1. V-phase AlSc<sub>2</sub>Si<sub>2</sub>: r2SCAN meta-GGA volume 17.3 Å³ per atom
2. SrZrSe3 (space group Pnma): G0W0@r2SCAN (with r2SCAN's spin-orbit coupling added) calculated least direct gap by G0W0 with spin-orbit coupling 1.13 eV, calculated excess of the least direct gap over the band gap by G0W0 with spin-orbit coupling 0.00 eV